Compound	Case	Theory	Remark	Elastic modulus C11 [GPa]	Elastic modulus C22 [GPa]	Elastic modulus C33 [GPa]	Elastic modulus C23 [GPa]	Elastic modulus C13 [GPa]	Elastic modulus C12 [GPa]
polar orthorhombic (Pca21) HfO2 with Al on 6.25% of the cation sites and H on 3.12% of the anion sites	stress-free, one quasi-random Hf30Al2O62H2 cell, single domain, axis 1 the long one and 3 along the polarization as counted from fluorite	r2SCAN+rVV10	not checked against measurements	371	397	385	130	110	143